Ca2CuSi2 (space group C2/m, no. 12) was studied in DFT-r2SCAN, where its DOS at EF equals 0.31 per eV per atom.